[RPBE//r2SCAN+rVV10] H-passivated Si(001)-(2×1), reaction Si3H8(g) + H* → Si2H5* + SiH4(g) (exchange with a surface group; the molecule's Si atom gives one of its own H atoms to the leaving group, and takes the surface's) at a surface Ge atom next to Ge, 2.36 nm² simulation cell (remark: not checked against measurements): reactant adsorption energy (negative if bound) = 0.45 eV, reaction energy from separated reactants to separated products = -0.05 eV, product-complex energy relative to the separated reactants (products adsorbed, not yet desorbed) = 0.13 eV, E_des of the gaseous product = -0.18 eV
[HSE06-D3(BJ)//r2SCAN+rVV10 with a ωB97M-V cluster correction] Si(100)-(2×1), with one H on each dimer atom, etch step (*Si)2(*SiH)SiH + Cl2(g) → (*Si)(*SiH)SiHCl + *SiCl (Cl2 breaking the Si-Si back bond), 1.18 nm² cell (remark: not checked against measurements): reactant adsorption energy before reaction (negative means binding) = -0.19 eV
[r2SCAN+rVV10] AlN (0001) face covered with adsorbed hydrogen, reaction GaCl3(g) + H* → GaCl2* + HCl(g) (exchange with a surface group; the molecule's Cl atom bonds to the surface group's H atom, and the rest of the molecule stays on the surface) at a surface Al atom, fractional H surface coverage 0.75, slab supercell with 1.00 nm² surface area per side (remark: not checked against measurements): reactant adsorption energy (negative if bound) = -2.17 eV
[r2SCAN+rVV10] α-cristobalite SiO₂(101) surface with 4.9 single silanols/nm², etch step (*O)3Si(CH3) + HCl(g) → (*O)2SiCl(CH3) + *OH (HCl breaking the Si-O back bond), lateral cell size: 1.63 nm² (remark: not checked against measurements): E_ads of the reactant (negative if bound) = -0.48 eV, E(product) − E(separated reactants) = 0.11 eV, relative energy of the product at the best site found (separated reactants as zero) = 0.03 eV
[r2SCAN+rVV10] β-Si₃N₄(0001) slab with 6.0 NH₂ and 6.0 NH surface sites per nm², reaction N-H* + SiH2(NEt2)2 → N-SiH(NEt2)2* + H2 (first ligand exchange), computational cell spanning 1.50 nm^2 (remark: not checked against measurements): E_ads before reaction (negative = bound) = -0.72 eV, reaction energy from separated reactants to separated products = -0.96 eV, energy of reaction ΔE_r at the most favourable site studied (reactants and products both separated) = -1.18 eV, reaction energy ΔE from non-interacting reactants to adsorbed products, desorption not included = -1.02 eV, desorption energy E_des of the gaseous product = 0.06 eV
[HSE06-D3(BJ)//r2SCAN+rVV10] otherwise H-covered 4H-SiC(0001̄), reaction SiH2(g) + CH3* → CH2(SiH3)* (insertion in a surface bond) at a surface C atom, next to an H-covered C atom, in-plane cell area 0.98 nm² (remark: not checked against measurements; a structure isn't fully relaxed): reactant adsorption energy (negative if bound) = -0.60 eV, energy of the product relative to the separated reactants = -2.48 eV
[RPBE//r2SCAN+rVV10] otherwise hydrogen-covered GaN(0001) surface, reaction H2(g) + CH3* → H* + CH4(g) (exchange with a surface group; the molecule's H atom bonds to the surface group's C atom, and the rest of the molecule stays on the surface) at a surface Ga atom, H adatoms at 0.75 per surface atom, one of them on an adjacent Ga, 1.05 nm² cell (remark: not checked against measurements): reactant adsorption energy (negative if bound) = 0.06 eV, reaction energy from separated reactants to separated products = -0.39 eV, product-complex energy relative to the separated reactants (products adsorbed, not yet desorbed) = -0.21 eV, E_des of the gaseous product = -0.19 eV
[HSE06-D3(BJ)//r2SCAN+rVV10] otherwise H-terminated Ge(110), reaction GeH3C4H9(g) → GeH2C4H9* + H* (dissociative adsorption) at two bonded surface atoms (bare Ge and bare Ge), 1.36 nm² simulation cell (remark: not checked against measurements): reactant adsorption energy (negative if bound) = -0.76 eV, energy of the product relative to the separated reactants = -2.09 eV
[r2SCAN+rVV10] wurtzite-phase ZnO(0001) ALD starting surface with 5.6 bridging hydroxyls (OH) per nm², reaction O-H* + AlCl3 → O-AlCl2* + HCl (first ligand exchange), 1.08 nm² simulation cell (remark: not checked against measurements; a more strongly bound state lies off this path; the polar slab has an unscreened field): reactant adsorption energy (negative if bound) = -3.76 eV